First-principles data

compound, space group, theory, net spin moment [μB/atom]
IrMg3, P6_3/mmc, DFT (r2SCAN), 0.00
Br4O2OsRu, C2/m, optB86b-vdW, 0.00
Li2AgFeF6, R3, r2SCAN+U, 0.00
Hg4SiO4, I41/a, DFT (r2SCAN), 0.00
CsO4RbSe, P-3m1, DFT (r2SCAN), 0.00
ClCs3F5Rh, P2_1/m, r2SCAN+rVV10, 0.00
Hg2BrF3, P3m1, r2SCAN+D4, 0.00
BrISn, Imma, r2SCAN+rVV10, 0.00
B4Eu2OsRh4, Fmmm, DFT (r2SCAN), 1.19
CaGeI4, P21/m, optB88-vdW, 0.00
F2O8P3Sc, C2, DFT (r2SCAN), 0.00
Ge4Pd3Th2, Cmcm, DFT (r2SCAN), 0.00